Simulation summary

* α-cristobalite SiO2(101) with 4.9 single silanols per nm², band of the antisymmetric C-H stretch of CH3 bonded to N (the higher in wavenumber of 2 such; 3 modes per cell) at the reacting site before the step O-Hf(C5H5)(NMe2)2* → O-HfH(C5H5)(NMe2)* + MeN=CH2 (earlier: HfCp(NMe2)3 binds at O-H and loses NMe2 as HNMe2), 1.6 nm² cell: rev-vdW-DF2 (remark: such values missed their lab check in r2SCAN+rVV10) intensity-weighted average harmonic wavenumber 3018 1/cm
* Si, Te-O pair (Te$_{Si}$–O$_{i}$), charge 0, Cs symmetry, local vibrational mode: the 2nd highest of 2, mostly of atoms other than the defect's O: HSE06 at r2SCAN's lattice vibrational wavenumber in the harmonic approximation using a cell with 64 sites and a single k point 647 1/cm